{"formula": "monoclinic Ga2O3", "case": "gallium interstitial paired with a nitrogen atom occupying an oxygen lattice site, O site (3 × Ga, 1.84–1.94 Å), q = 0", "xc": "r²SCAN", "remark": "such values missed their lab check, which had only other elements", "initial-state Ga 2p core-level binding energy shift relative to the pristine crystal for an atom 1.0 Å from the defect center [eV]": -0.17, "mean initial-state Ga 2p binding energy shift of 2 atoms at 2.1 Å from the defect centre, relative to the pristine crystal [eV]": -0.17, "initial-state Ga 2p core-level binding energy shift relative to the pristine crystal for an atom 2.7 Å from the defect center [eV]": 0.00, "mean initial-state Ga 2p binding energy shift of 2 atoms at 3.1 Å from the defect centre, relative to the pristine crystal [eV]": -0.08, "initial-state Ga 2p core-level binding energy shift relative to the pristine crystal for an atom 3.2 Å from the defect center [eV]": -0.04}